Calculated properties

r2SCAN+rVV10 predicts that barium hexaselenohypodiphosphate (Ba2P2Se6) (space group P2_1/c) (remark: without LO-TO splitting) has a maximum zone-center phonon frequency (no LO-TO splitting) of 482 cm-1.

r2SCAN+U predicts that nickel gold fluoride (NiAu2F8) (space group P2_1/c) (remark: without LO-TO splitting) has a maximum zone-center phonon frequency (no LO-TO splitting) of 648 cm-1.

DFT-r2SCAN predicts that CaBi6V4O20 (space group P-1) (remark: has imaginary modes; without LO-TO splitting) has a maximum zone-center phonon frequency (no LO-TO splitting) of 868 cm-1.

r2SCAN+rVV10 gives barium calcium tin antimonide (BaCaSnSb2) (space group Cmc2_1) (remark: without LO-TO splitting) a maximum zone-center phonon frequency (no LO-TO splitting) of 187 cm-1.

DFT-r2SCAN gives theta-TaN (space group P-6m2) (remark: without LO-TO splitting) a maximum zone-center phonon frequency (no LO-TO splitting) of 548 cm-1.

DFT-r2SCAN gives Be3(PO4)2·2H2O (space group C2/c) (remark: without LO-TO splitting) a maximum zone-center phonon frequency (no LO-TO splitting) of 3670 cm-1.

r2SCAN+U gives Mg2FeRuO6 (space group R3) (remark: without LO-TO splitting) a maximum zone-center phonon frequency (no LO-TO splitting) of 715 cm-1.

DFT-r2SCAN predicts that AgB2S4O16 (space group P-1) (remark: without LO-TO splitting) has a maximum zone-center phonon frequency (no LO-TO splitting) of 1375 cm-1.

r2SCAN+rVV10 gives La3BiS6 (space group R-3) (remark: without LO-TO splitting) a maximum zone-center phonon frequency (no LO-TO splitting) of 310 cm-1.

DFT-r2SCAN gives EuBi2O4I (space group P4/mmm) (remark: without LO-TO splitting) a maximum zone-center phonon frequency (no LO-TO splitting) of 512 cm-1.

DFT-r2SCAN predicts that dysprosium nickel antimonide (DyNiSb2) (space group P4/nmm) (remark: has imaginary modes; without LO-TO splitting) has a maximum zone-center phonon frequency (no LO-TO splitting) of 210 cm-1.

DFT-r2SCAN predicts that barium iron selenide (BaFe2Se4) (space group I4/m) (remark: has imaginary modes; without LO-TO splitting) has a maximum zone-center phonon frequency (no LO-TO splitting) of 310 cm-1.

DFT-r2SCAN gives La3AuGeS7 (space group P6_3) (remark: without LO-TO splitting) a maximum zone-center phonon frequency (no LO-TO splitting) of 414 cm-1.

DFT-r2SCAN predicts that discandium carbide (Sc2C) (space group P-3m1) (remark: without LO-TO splitting) has a maximum zone-center phonon frequency (no LO-TO splitting) of 442 cm-1.

r2SCAN+U predicts that calcium manganese oxide (Ca2Mn3O8) (space group C2/m) (remark: without LO-TO splitting) has a maximum zone-center phonon frequency (no LO-TO splitting) of 690 cm-1.

DFT-r2SCAN gives BaSrZn2O2Te2 (space group P3m1) (remark: without LO-TO splitting) a maximum zone-center phonon frequency (no LO-TO splitting) of 579 cm-1.

r2SCAN+U gives AlMoF6 (space group Fm-3m) (remark: has imaginary modes; without LO-TO splitting) a maximum zone-center phonon frequency (no LO-TO splitting) of 702 cm-1.

DFT-r2SCAN gives SrZn(AsO4)(OH) (space group P212121) (remark: without LO-TO splitting) a maximum zone-center phonon frequency (no LO-TO splitting) of 3494 cm-1.

r2SCAN+rVV10 predicts that lanthanum scandium telluride (LaScTe3) (space group Pnma) (remark: without LO-TO splitting) has a maximum zone-center phonon frequency (no LO-TO splitting) of 237 cm-1.

r2SCAN+rVV10 gives germanium difluoride (GeF2) (space group P2_12_12_1) (remark: without LO-TO splitting) a maximum zone-center phonon frequency (no LO-TO splitting) of 549 cm-1.

r2SCAN+rVV10 predicts that Ag2MnSnSe4 (space group Pmn21) (remark: without LO-TO splitting) has a maximum zone-center phonon frequency (no LO-TO splitting) of 235 cm-1.

DFT-r2SCAN gives La2Fe2O3S2 (space group I4/mmm) (remark: without LO-TO splitting) a maximum zone-center phonon frequency (no LO-TO splitting) of 474 cm-1.

DFT-r2SCAN predicts that barium lanthanum copper oxide (Ba4La2Cu6O13) (space group Fmmm) (remark: without LO-TO splitting) has a maximum zone-center phonon frequency (no LO-TO splitting) of 631 cm-1.

r2SCAN+U predicts that Sn2MoO6 (space group P321) (remark: has imaginary modes; without LO-TO splitting) has a maximum zone-center phonon frequency (no LO-TO splitting) of 741 cm-1.